{"compound": "H interstitial near the amorphous Al2O3/amorphous InGa3Zn2O8 interface", "system": "0.6 Å inside a-Al2O3 from interface 1, O coordination number 1 (q = +1) and 2 (q = -1)", "method": "TASK", "remark": "one site in one model; one charge is only metastable; the H stays a proton, with its electrons on the stack's own atoms; the same calculation in HSE06 missed its lab check", "E(+1/0) − EV, with EV of amorphous InGa3Zn2O8 [eV]": 4.39, "E(+1/-1) − EV, with EV of amorphous InGa3Zn2O8 [eV]": 2.86}
{"compound": "missing O atom near the interface of amorphous HfO2 with amorphous InGa3Zn2O8", "system": "d_int = 6.3 Å (in a-InGa3Zn2O8, from interface #1)", "method": "HSE06", "remark": "one site in one model; the glass itself may hold the carrier; a nearby site is lower; a lower state of another sort isn't counted; a lower structure may be missing; this method missed its lab check", "E(+2/0) − EV, with EV of amorphous InGa3Zn2O8 [eV]": 2.04}